| Crystal | Space group | Case | expt. | Method | Remark | Electron effective mass m* [m₀] |
|---|---|---|---|---|---|---|
| ordered Zr0.5Ti0.5O2 | Cmmm | -2% (001) biaxial strain | - | PBEsol | doubtful | 0.95 |
| wurtzite gallium phosphide | - | - | GaP (zincblende, F-43m): electron mass 0.35 m_e (X minimum) | GLLB-SC | doubtful | 0.20 |
| cubic lanthanum aluminate | - | +2% uniaxial deformation along [110] | - | PBEsol | - | 0.51 |
| ordered Sn0.75Ge0.25O | C2/m | 4.5 GPa | - | rev-vdW-DF2 | - | 0.32 |
| thallium arsenic selenide | R3m | - | - | PBE | - | 0.36 |
| GeSn2N4 | Pm | - | - | PBE | - | 0.14 |
| HfSnSiGeO8 | I-4m2 | - | - | PBEsol | - | 0.39 |
| La2GaAlO6 | R-3 | - | - | PBE | doubtful | 1.74 |